DFT results

We ran r²SCAN on CaYAu2Ge2 (P-3m1) (remark: without LO-TO splitting) and found that its highest optical phonon frequency at Γ is 203 cm⁻¹. We ran GGA-PBEsol on ordered Cd0.5Zn0.5Sc2O4 (F-43m) (remark: without LO-TO splitting) and found that its highest optical phonon frequency at Γ is 647 cm⁻¹. We ran GGA-PBEsol on In3GaP3As (Cm) (+2.4% biaxial strain in the (001) plane, other dimensions held) (remark: without LO-TO splitting) and found that its highest optical phonon frequency at Γ is 320 cm⁻¹. We ran GGA-PBEsol on HfBaAs2O8 (C2/m) (remark: without LO-TO splitting) and found that its highest optical phonon frequency at Γ is 931 cm⁻¹. When Sc3In2Al (P4/mmm) is calculated with HSE (remark: without LO-TO splitting), the highest optical phonon frequency at Γ is 282 cm⁻¹. We ran HSE on AuPdZr4 (I422) (remark: without LO-TO splitting) and found that its highest optical phonon frequency at Γ is 222 cm⁻¹. We ran GGA-PBEsol on NaLi3B2F10 (C2/m) (remark: without LO-TO splitting) and found that its highest optical phonon frequency at Γ is 1074 cm⁻¹. We ran r²SCAN on Al2B5N6P (R3m) (+1.5% biaxial strain in the (0001) plane) (remark: without LO-TO splitting) and found that its highest optical phonon frequency at Γ is 1197 cm⁻¹. We ran MACE-MPA-0 (machine-learned potential) on Zn4Mg2S5Se (P3m1) (remark: without LO-TO splitting) and found that its highest optical phonon frequency at Γ is 375 cm⁻¹. We ran HSE on CuRhIrTi (F-43m) (remark: without LO-TO splitting) and found that its highest optical phonon frequency at Γ is 223 cm⁻¹. When ordered CdSn0.5Ge0.5P2 (I-4) is calculated with GGA-PBEsol (remark: without LO-TO splitting), the highest optical phonon frequency at Γ is 361 cm⁻¹. We ran GGA-PBEsol on InCuBa2 (Fm-3m) (remark: without LO-TO splitting) and found that its highest optical phonon frequency at Γ is 99 cm⁻¹. When AuTiHf (P4/nmm) is calculated with r²SCAN (remark: without LO-TO splitting), the highest optical phonon frequency at Γ is 299 cm⁻¹. When Cu2AgPSe4 (I-42m) is calculated with PET-MAD-S 1.6 (machine-learned potential) (remark: without LO-TO splitting), the highest optical phonon frequency at Γ is 354 cm⁻¹. We ran GGA-PBEsol on ordered Ta0.5Nb0.5Mn (P4/mmm) (using the HfNbMn2 cell parameters) (remark: without LO-TO splitting) and found that its highest optical phonon frequency at Γ is 266 cm⁻¹. We ran r²SCAN on frohbergite (FeTe2) (under an applied pressure of 3 GPa) (remark: without LO-TO splitting) and found that its highest optical phonon frequency at Γ is 282 cm⁻¹. When Ru3ZrSi2 (P6/mmm) is calculated with HSE (remark: without LO-TO splitting), the highest optical phonon frequency at Γ is 490 cm⁻¹. When PdNiLaAs2 (I-4m2) (+1% equibiaxial strain in (110)) is calculated with HSE (remark: without LO-TO splitting), the highest optical phonon frequency at Γ is 227 cm⁻¹. When K3LuV2O8 (P-3m1) is calculated with r²SCAN (remark: without LO-TO splitting), the highest optical phonon frequency at Γ is 968 cm⁻¹. We ran LDA on SnI3 (C2/m) (remark: without LO-TO splitting) and found that its highest optical phonon frequency at Γ is 208 cm⁻¹. We ran r2SCAN+D3(BJ) on Bi2SO6 (C2/c) (remark: without LO-TO splitting) and found that its highest optical phonon frequency at Γ is 1130 cm⁻¹. We ran r²SCAN on VS (P-6m2) (remark: without LO-TO splitting) and found that its highest optical phonon frequency at Γ is 408 cm⁻¹. We ran PET-OMat-S (machine-learned potential) on Cu5La (F-43m) (remark: without LO-TO splitting) and found that its highest optical phonon frequency at Γ is 261 cm⁻¹. We ran GGA-PBEsol on SnTi2HfC4 (P3m1) (remark: without LO-TO splitting) and found that its highest optical phonon frequency at Γ is 692 cm⁻¹. We ran HSE on ordered Ge0.625Si0.375 (Cm) (+1% equibiaxial strain in (010)) (remark: without LO-TO splitting) and found that its highest optical phonon frequency at Γ is 410 cm⁻¹. When SrAlSi2 (P-3m1) is calculated with GGA-PBEsol (remark: without LO-TO splitting), the highest optical phonon frequency at Γ is 388 cm⁻¹. When ordered In0.75Al0.25As (R3m) is calculated with PET-OMat-S+D3(BJ) (machine-learned potential) (remark: without LO-TO splitting), the highest optical phonon frequency at Γ is 352 cm⁻¹. When ordered TlGaS1.5Te0.5 (P3m1) (under an applied pressure of 1.5 GPa) is calculated with MACE-MPA-0+D3(BJ) (machine-learned potential) (remark: without LO-TO splitting), the highest optical phonon frequency at Γ is 280 cm⁻¹. When GdSnO (P4/nmm) is calculated with GGA-PBEsol (remark: without LO-TO splitting), the highest optical phonon frequency at Γ is 488 cm⁻¹. When CsBrF2 (Pnnm) (under an applied pressure of 8 GPa) is calculated with r²SCAN (remark: without LO-TO splitting), the highest optical phonon frequency at Γ is 456 cm⁻¹. When stannite SnCu2BeS4 is calculated with GGA-PBEsol (remark: without LO-TO splitting), the highest optical phonon frequency at Γ is 563 cm⁻¹. We ran GGA-PBEsol on WHf (Fd-3m) (remark: without LO-TO splitting) and found that its highest optical phonon frequency at Γ is 164 cm⁻¹.